r²SCAN predicts that Ca2LaNbO6 in R3 (+2% biaxial strain in the (0001) plane) has a lowest optical phonon at the zone centre (negative if imaginary) of 129.6 cm⁻¹, a mean electronic relative permittivity of 4.156, a long-wavelength refractive index (mean over directions) of 2.039 and a birefringence (extraordinary less ordinary index) of -0.069.